- Al1 Cu3 In2 O6 [C2/m], (010) surface, 4.8 Å film: GGA-PBE surface formation energy 0.97 J/m²
- Nb3 Te4 [P6₃/m], (0001) surface, 3.6 Å film: PET-OMAD-S (machine-learned potential) surface formation energy 0.63 J/m²
- B2 Mn1 Nb1 [Amm2], (010) surface, 6.4 Å film: PET-OMat-S (machine-learned potential) surface formation energy 3.09 J/m²
- CoAs (cobalt monoarsenide) [Pnma], (010) surface, 3.5 Å film: GGA-PBE surface formation energy 0.59 J/m²
- InGaO3 [R-3], (0001) surface, 18.8 Å film: SevenNet-l3i5 (machine-learned potential) surface formation energy 0.98 J/m²
- TiCu [P-6m2], (11-20) surface, 5.3 Å film: MACE-MPA-0 (machine-learned potential) surface formation energy 1.45 J/m²
- CaC2 [Cmcm], (001) surface, 11.9 Å film: SevenNet-l3i5 (machine-learned potential) surface formation energy 0.47 J/m²
- Rh1 Ru3 [Pmmn], (010) surface, 4.3 Å film: GGA-PBE surface formation energy 2.45 J/m²
- Ge1 Ni1 Pd1 [P4/nmm], (100) surface, 5.5 Å film: PET-OMAD-S (machine-learned potential) surface formation energy 1.70 J/m²
- wurtzite gallium monophosphide, (101̄0) surface, 13.3 Å film: DFT-LDA (remark: doubtful: it includes the strain energy of another functional's geometry) surface formation energy 0.89 J/m² [lab value: GaP (F-43m): surface energy = 1.5 J/m² (single crystal, (110) face, indentation bend fracture)]
- hexagonal cadmium(II) telluride, (112̄0) surface, 7.0 Å film: PET-OMAD-S (machine-learned potential) surface formation energy 0.24 J/m²
- 4H-zinc monosulfide, (101̄0) surface, 13.3 Å film: PBEsol+D3 (remark: doubtful: it includes the strain energy of another functional's geometry) surface formation energy 0.91 J/m²
- Ag1 As2 Ce1 Zn1 [P3m1], (112̄0) surface, 6.5 Å film: GGA-PBE surface formation energy 0.71 J/m²
- Pd3 Rb2 Se4 [Fddd], (010) surface, 11.1 Å film: PET-OMAD-S+D3(BJ) (machine-learned potential) surface formation energy 1.06 J/m²
- Zn2STe [P3m1], (11-20) surface, 6.1 Å film: PET-MAD-S 1.6 (machine-learned potential) surface formation energy 0.30 J/m²
- Ga2 S2 Te1 [I4₁md], (100) surface, 7.2 Å film: PET-MAD-S 1.6 (machine-learned potential) surface formation energy 0.52 J/m²